At the LC-ωPBE-D3(BJ)/SMD//B3LYP-D4 level, aqueous-phase scission of the silicon–germanium bond in Si(GeH3)2(OH)-GeH3 (a molecular model for SiGe) by the NH2O⁻ ion (explicit solvation by 3 further H2O, 1 mol dm⁻³ etchant, by an associative mechanism) (remark: this method missed its lab check; the vibrations don't confirm a saddle) shows a ΔG(isolated reactants → transition state 2) for cleavage of the Si–Ge bond at 25 °C of 16.4 kJ mol⁻¹.